Simulation summary

formula; symmetry; case; method; result
CGeSiSn; No. 8; under biaxial strain of -0.75% in the (100) plane; DFT-PBE; "length of lattice vector a 12.82 Å; cell length b 3.496 Å; cell parameter along the c axis 6.951 Å; calculated density 5.025 g cm⁻³; mean nearest-neighbor separation 2.086 Å; smallest first-neighbour distance of germanium 2.318 Å"
Fe2O6PbSn; No. 146; -; DFT-PBEsol; calculated energy gap 0.4 eV